First-principles data

Task: estimate the r2SCAN result for Y6SnS5 [C2/m] (remark: metallic, and in good metals electrons carry most of the heat).
Answer: B/G 1.68, v_l 5.61 km/s, shear-wave speed c_s 3.23 km/s, average sound velocity 3.59 km/s, θ_Debye 377 K and amorphous limit of the lattice thermal conductivity 0.84 W/(m·K)

Q: What does r2SCAN+rVV10 give for La4BiSbS2 [P2/m] (remark: metallic, and in good metals electrons carry most of the heat)?
A: The B/G is 1.82, the v_l is 4.24 km/s, the shear-wave speed c_s is 2.39 km/s, the average sound velocity is 2.66 km/s, the θ_Debye is 254 K and the amorphous limit of the lattice thermal conductivity is 0.52 W/(m·K).

Task: estimate the r2SCAN result for Ti3Pt4As4 [I-42m].
Answer: B/G 3.19, v_l 4.52 km/s, shear-wave speed c_s 2.12 km/s, average sound velocity 2.39 km/s, θ_Debye 267 K and amorphous limit of the lattice thermal conductivity 0.69 W/(m·K)

Task: estimate the r2SCAN result for Sc6PdBi2 [P-62m] (remark: metallic, and in good metals electrons carry most of the heat).
Answer: B/G 1.84, v_l 4.49 km/s, shear-wave speed c_s 2.52 km/s, average sound velocity 2.81 km/s, θ_Debye 292 K and amorphous limit of the lattice thermal conductivity 0.65 W/(m·K)

Task: estimate the r2SCAN+rVV10 result for Ca5Sb3 [P63/mcm] (remark: metallic, and in good metals electrons carry most of the heat).
Answer: B/G 1.40, v_l 4.54 km/s, shear-wave speed c_s 2.74 km/s, average sound velocity 3.03 km/s, θ_Debye 289 K and amorphous limit of the lattice thermal conductivity 0.57 W/(m·K)

Q: What does r2SCAN+rVV10 give for BaThTe4 [C2/m] (remark: metallic, and in good metals electrons carry most of the heat)?
A: The B/G is 1.80, the v_l is 3.21 km/s, the shear-wave speed c_s is 1.81 km/s, the average sound velocity is 2.02 km/s, the θ_Debye is 183 K and the amorphous limit of the lattice thermal conductivity is 0.35 W/(m·K).

Q: What does r2SCAN give for Zr12ZnAl3 [P4/mmm] (remark: metallic, and in good metals electrons carry most of the heat)?
A: The B/G is 1.81, the v_l is 5.32 km/s, the shear-wave speed c_s is 3.00 km/s, the average sound velocity is 3.33 km/s, the θ_Debye is 361 K and the amorphous limit of the lattice thermal conductivity is 0.83 W/(m·K).

Q: What does r2SCAN give for Ta6O [C2/m] (remark: metallic, and in good metals electrons carry most of the heat)?
A: The B/G is 2.71, the v_l is 4.63 km/s, the shear-wave speed c_s is 2.30 km/s, the average sound velocity is 2.58 km/s, the θ_Debye is 303 K and the amorphous limit of the lattice thermal conductivity is 0.80 W/(m·K).